{"formula": "strontium zinc platinum germanide (SrZn2PtGe)", "sg": "I4mm", "case": "at the lattice parameters of SrMg2PtGe", "xc": "DFT (PBEsol)", "e-ph resistivity at 300 K (I ∥ ab) [μΩ cm]": 37.62, "c-axis resistivity due to electron-phonon scattering at 300 K [μΩ cm]": 20.56, "EPC constant λ": 0.609, "conduction-electron mean free path at 300 K [nm]": 5.277}
{"formula": "mercury platinum chloride (HgPtCl6)", "sg": "C2/m", "xc": "HSE06+D3", "lowest optical phonon frequency at Γ (imaginary shown as negative) [cm⁻¹]": 33.16}